- BaF2(111), reaction Ba* + pyridine(g) → Ba(py)* (py = pyridine) at a top Ba atom (originally bonded to 7 F), 1.48 nm² cell: rev-vdW-DF2//r2SCAN+rVV10 (remark: not checked against measurements) reaction energy of the ligand's uptake -0.46 eV
- β-Si3N4(0001) with 6.0 NH2/nm² and 6.0 NH/nm², band of the antisymmetric N-H stretch of NH2 bonded to Si (one mode per cell) at the reacting site after the step N-H* + HfBr4 → N-HfBr3* + HBr, 1.5 nm² cell: r2SCAN+rVV10 (remark: the product may have lower forms) mean length of the stretching bonds 1.012 Å, Cartesian force constant between the bond's two atoms (along the bond) 41.7 eV/Å²
- β-ZrF4 (-111) surface, ligand transfer F* + SnCl4 → Cl* + SnFCl3, which hands Cl to a top Zr atom (originally bonded to 6 F), 1.80 nm² cell: transition-state theory on r2SCAN+rVV10 (remark: this method missed its lab check on barriers; a lower path may exist; the products lie above the transition state; the saddle may be that of another motion) log10 of the rate of crossing the barrier in s⁻¹ (from the gas at 1 Torr, per free site, 150 °C) -1.2, log10 of the rate of crossing the barrier in s⁻¹ (from the gas at 1 Torr, per free site, 250 °C) -0.9, log10 of the rate of crossing the barrier in s⁻¹ (from the gas at 1 Torr, per free site, 350 °C) -0.7, log10 of the rate constant of crossing the barrier in s⁻¹ (from the adsorbed state, 150 °C) 4.3, log10 of the rate constant of crossing the barrier in s⁻¹ (from the adsorbed state, 250 °C) 5.7, log10 of the rate constant of crossing the barrier in s⁻¹ (from the adsorbed state, 350 °C) 6.6
- wz-ZnO with a cation-site Mn concentration of 4.17%, stress-free, one quasi-random Zn46Mn2O48 cell: HSE06 on r2SCAN+rVV10 geometries (remark: this method missed its lab check) calculated band gap (counting any defect levels) 1.85 eV
- InN (10-10) surface, otherwise clean, reaction H* + H* → H2(g) (recombinative desorption) at two bonded surface atoms (In-H and N-H), 1.61 nm² cell: r2SCAN+rVV10 (remark: this method missed its lab check on barriers) activation barrier 2.44 eV, reverse barrier (from the adsorbed products) 0.62 eV
- atom of molybdenum bound to the silicon-terminated (110) face of Mo3Si already covered with 5.9 oxygen atoms per square nanometer, 1.35 nm² cell: rev-vdW-DF2 (remark: the layer rearranges into a higher form than its reference, and a lower one may exist) net Bader charge on the adsorbate 0.57 e, work function change on adsorption -0.06 eV, highest harmonic wavenumber of the adsorbate 226 cm-1
- gas-phase dissociative ionization e⁻ + Sb(SiMe3)Cl2 → SbCl2⁺ + SiMe3 + 2 e⁻: PBE0-D3(BJ)//ωB97X-D3(BJ) (remark: not checked against measurements) thermochemical threshold energy at 0 K 10.86 eV
- m-ZrO2, Ti-on-Zr substitution, charge -1, spin 1/2, about C1 symmetry, nucleus: Zr with 7 O at 2.06 to 2.29 Å, 3.43 Å from the atom with the most spin: PBEsol on HSE06 geometries (remark: not checked against measurements) quadrupole coupling eQVzz/h of ⁹¹Zr -19.4 MHz